Simulation summary

| Formula | Symmetry | Case | Theory | Remark | Result | observed |
|---|---|---|---|---|---|---|
| Nd3GeTe2 | Fddd | (010) surface | r2SCAN | on (010), next to Ge and Nd | barrier to splitting adsorbed H2 in r2SCAN 0.72 eV; barrier to splitting gaseous H2 in r2SCAN 0.545 eV; energy of H2's fragments side by side in r2SCAN 0.34 eV; transition-state energy for splitting H2 in r2SCAN 0.54 eV | - |
| orthorhombic Y4Se3S | Cmmm | - | r2SCAN | - | computed band gap 0.00 eV | - |
| Te2SeO7 | Pmn21 | - | r2SCAN+rVV10 | - | exfoliation energy 42.4 meV/Å²; exfoliation energy without the dispersion term 26.78 meV/Å² | - |
| hexagonal MnNiGe | P6_3/mmc | - | r2SCAN | - | density 7.89 g/cm³; energy above competing phases 39 meV/atom; cohesive energy 4.21 eV/atom; states at Fermi level 0.31 per eV per atom | - |
| hexagonal ScHCl2 | P6_3/mmc | - | rev-vdW-DF2 | - | magnetic moment 0.00 μB/atom | - |
| Ti2TlC | P63/mmc | (0001) surface | r2SCAN | - | surface energy 1.75 J/m2 | - |
| tetragonal ZnIn2SnP4 | I-42m | - | the study of doping limits (r2SCAN, against HSE06's band edges) | - | n-type doping limit below the conduction-band bottom 0.19 eV; p-type doping limit above the valence-band top 0.38 eV; lower doping limit 0.19 eV | - |
| monoclinic hafnium dioxide | P2_1/c | - | HSE06 | - | computed band gap 5.68 eV | band gap 5.7 eV (monoclinic) |
| Sr3AlSb3 | Cmce | - | r2SCAN+rVV10 | - | shear modulus 21 GPa; Young's modulus 54 GPa | - |
| tetragonal PbLa2Te4(100) slab | I-42d | - | the study of adsorption in HSE06+D4 (starting from r2SCAN+rVV10's structures) | at this coverage | adsorption energy of H by HSE06+D4 1.26 eV | - |
| In2ZrSe3 | P21/m | (10-1) surface | the study of adsorption in HSE06+D4 (starting from r2SCAN+rVV10's structures) | - | adsorption energy of S by HSE06+D4 -0.17 eV | - |
| LuZn3N3 | P63/mmc | - | r2SCAN | - | formation energy -0.65 eV/atom | - |
| ScMn2Ga5 | I4/mmm | - | r2SCAN+rVV10 | - | volume 15.3 Å³/atom | - |
| triclinic Rb4SnO4 | P-1 | - | HSE06 | - | computed least direct gap 3.83 eV; computed band gap with spin-orbit coupling 3.76 eV; density 4.22 g/cm³; energy above competing phases -86 meV/atom | - |
| trigonal Ba9Ca17PdO27 | P3m1 | - | PBEsol | the magnetic order is undecided | magnetic moment 0.04 μB/atom | - |
| tetragonal Hf2Zr8ZnSb5 | I422 | - | r2SCAN | - | shear modulus 58 GPa; Young's modulus 151 GPa | - |